Formula  Symmetry  System  Theory  Remark  Result
Ca2ZnAsN  P2_1/m  electrons in the conduction band  r2SCAN + SOC  The undoped crystal's own electrons and holes change the coefficient by 10 μV/K or more up to 10¹⁸ per cm³ at 900 K, and the second set's often at heavier doping and lower temperature too. Those values hang on the gap, and on giving electrons and holes the same relaxation time. r2SCAN usually makes a gap too narrow. HSE06 gives these bands a gap of 1.45 eV  thermoelectric power at 900 K and a carrier density of 1e+18 cm⁻³ -408 μV K⁻¹; thermoelectric power at 900 K and a carrier density of 1e+19 cm⁻³ -550 μV K⁻¹; thermoelectric power at 900 K and a carrier density of 1e+20 cm⁻³ -358 μV K⁻¹; thermoelectric power at 900 K and a carrier density of 1e+21 cm⁻³ -167 μV K⁻¹
Ba3LaIrO6  R-3c  electrons in the conduction band  r2SCAN + SOC  -  thermoelectric power at 300 K and a carrier density of 1e+18 cm⁻³ -560 μV K⁻¹; thermoelectric power at 300 K and a carrier density of 1e+19 cm⁻³ -363 μV K⁻¹; thermoelectric power at 300 K and a carrier density of 1e+20 cm⁻³ -173 μV K⁻¹; thermoelectric power at 300 K and a carrier density of 1e+21 cm⁻³ -44 μV K⁻¹
Ca5MnP4  Cm  temperature: 300 K  r2SCAN meta-GGA  -  lattice component of thermal conductivity (κl) 1.4 W/(m·K); kL (no isotope scattering) 1.4 W/(m·K); κL at 100 nm grain size 1.1 W/(m·K); phonon thermal diffusivity Dph 0.92 mm²/s; isochoric volumetric heat capacity 1.55 MJ/(m³ K); heat-capacity-weighted anharmonic linewidth (% of frequency) 4.5
CuPtGaO4  Imma  -  r2SCAN meta-GGA  -  rms displacement u_rms of Cu along [100] at T = 298 K 0.111 Å; rms vibrational amplitude of Cu in the b direction at 298 K 0.098 Å; rms displacement of Cu along c at 298 K 0.104 Å; rms displacement u_rms of Pt along [100] at T = 298 K 0.056 Å; rms vibrational amplitude of Pt in the b direction at 298 K 0.050 Å; rms displacement of Pt along c at 298 K 0.053 Å
YGeF7  P2_1/c  temperature: 300 K  r2SCAN meta-GGA  -  frequency at 50% cumulative lattice thermal conductivity for 100 nm grains 59 cm⁻¹; frequency at 90% cumulative lattice thermal conductivity for 100 nm grains 199 cm⁻¹
C6H6CaCl2N2O  Pc  -  r2SCAN and r2SCAN+rVV10  -  highest polar LO phonon frequency 3519 cm⁻¹
orthorhombic PrCrO3  -  temperature: 300 K  r2SCAN+U  -  lattice component of thermal conductivity (κl) 7.7 W/(m·K); kL (no isotope scattering) 7.7 W/(m·K); κL at 100 nm grain size 4.3 W/(m·K); phonon thermal diffusivity Dph 2.8 mm²/s; isochoric volumetric heat capacity 2.75 MJ/(m³ K); heat-capacity-weighted anharmonic linewidth (% of frequency) 1.8
Ag2MgGeO4  I-4  -  r2SCAN meta-GGA  -  mass-specific isochoric heat capacity at 298 K 0.418 J/(g K)
inverse spinel NiGa2O4  P4_122  temperature: 300 K  r2SCAN+U  -  cutoff frequency for 50% of the phonon heat transport 68 cm⁻¹; cutoff frequency for 90% of the phonon heat transport 140 cm⁻¹
Na2Mg2RuH8  Pbam  holes  HSE06 + SOC  -  thermoelectric power at 900 K and a carrier density of 1e+18 cm⁻³ 785 μV K⁻¹; thermoelectric power at 900 K and a carrier density of 1e+19 cm⁻³ 586 μV K⁻¹; thermoelectric power at 900 K and a carrier density of 1e+20 cm⁻³ 388 μV K⁻¹; thermoelectric power at 900 K and a carrier density of 1e+21 cm⁻³ 192 μV K⁻¹
CaAlH5  P2_1/c  hole transport  r2SCAN + SOC  -  (PF/τ)_max (300 K, abs(S) ≥ 100 μV/K) 4.1 ×10¹⁰ W/(m K² s)
MgCd3Te4  I-42m  hole transport  HSE06 + SOC  -  thermoelectric power at 300 K and a carrier density of 1e+18 cm⁻³ 485 μV K⁻¹; thermoelectric power at 300 K and a carrier density of 1e+19 cm⁻³ 290 μV K⁻¹; thermoelectric power at 300 K and a carrier density of 1e+20 cm⁻³ 119 μV K⁻¹; thermoelectric power at 300 K and a carrier density of 1e+21 cm⁻³ 34 μV K⁻¹